LDA predicts that ZrN (P63/mmc) (-1.5% biaxial strain in the (11-20) plane, other dimensions held) (remark: without LO-TO splitting) has a maximum zone-center phonon frequency (no LO-TO splitting) of 696 1/cm. GGA-PBE gives B2 RuTi (+2.4% biaxial strain in the (111) plane) (remark: without LO-TO splitting) a maximum zone-center phonon frequency (no LO-TO splitting) of 223 1/cm. MACE-MPA-0 (machine-learned potential) gives FePd (Pm-3m) (remark: not the ground state; without LO-TO splitting) a maximum zone-center phonon frequency (no LO-TO splitting) of 178 1/cm. PET-MAD-S 1.6 (machine-learned potential) gives AlGaNAs (P3m1) (remark: without LO-TO splitting) a maximum zone-center phonon frequency (no LO-TO splitting) of 551 1/cm.